La3Tl4Sn2 (C2/m) by DFT (r2SCAN) => theoretical band gap 0.00 eV